## dipolar dissociation (DD) channel e⁻ + MoOBr$_2$ → Br⁻ + [MoOBr]⁺ + e⁻ (gas phase)
ωB97M-V//ωB97X-D3(BJ) results
remark: not checked against measurements
thermochemical threshold energy at 0 K: 8.66 eV

## 4-layer MoS$_2$ with AbA BaB AbA BaB stacking, site order: bottom to top, uppercase = anion
optB86b-vdW results
remark: not checked against measurements
spacing between the facing atomic planes of layers 1 and 2 (from the bottom): 3.058 Å
spacing between the facing atomic planes of layers 2 and 3 (from the bottom): 3.058 Å
spacing between the facing atomic planes of layers 3 and 4 (from the bottom): 3.058 Å

## In-Ga-Zn oxide (amorphous, 1:3:2 metal atomic ratio), O atom (bonded to 3 Ga at 1.87 to 1.89 Å), quenched structure 2, no defects
r²SCAN with semicore states results
remark: such values missed their lab check; a learned potential made the glass
quadrupole coupling C_Q of ¹⁷O: 6.09 MHz

## a-CaMgSi$_2$O$_6$, reaction Si-O + H2O → Si-OH + H-O of one molecule with one Si-O bond, at one 1.61 Å bond picked for a low transition state, with the attacked Si bonded to 4 O, and the leaving O to 1 Si and 3 Ca at angles of 94°, 105° and 136° to the bond, before the molecule comes
r²SCAN+rVV10 results
remark: a learned potential made the glass
Bader charge of the attacked Si: 3.20 e
Bader charge of the leaving O: -1.60 e

## pristine Ru(0001), reaction Ru(cymene)(chd) → Ru(cymene)* + chd* (Ru(cymene)(chd) = (1,3-cyclohexadiene)(p-cymene)ruthenium) at a full inhibitor layer of (dimethylamino)trimethylsilane (bound by SiMe3(NMe2) → SiC5H14N* + ½ H2; 1.9 per nm²), less one molecule per cell,, 1.57 nm² supercell
optB88-vdW//r²SCAN+rVV10 results
remark: not checked against measurements
reaction energy (from the separated reactants to the adsorbed products): -1.64 eV

## O at the Σ5 (001) twist grain boundary in fcc Rh, one solute atom per 0.72 nm²
PBEsol results
remark: the same calculation in r2SCAN missed its lab check
segregation energy from an interstitial site in bulk Rh (negative if bound) (most stable site): -1.14 eV

## In-Ga-Zn oxide (amorphous, 4:2:3 metal atomic ratio), O atom (neighbours Ga at 1.84 Å (which has 4 O), Ga at 1.86 Å (4 O), In at 2.12 Å (6 O)), quenched structure 5, no defects
HSE06 ΔSCF on r²SCAN geometries results
remark: not checked against measurements; a learned potential made the glass
core-level O 1s binding-energy shift (relative to its element's mean in the defect-free film): 0.27 eV

## gaseous AlBr3(CO), name: tribromo(carbonyl)aluminium
ωB97M-V without VV10//ωB97X-D3(BJ) results
remark: not checked against measurements
mean static electronic polarizability: 15.0 Å³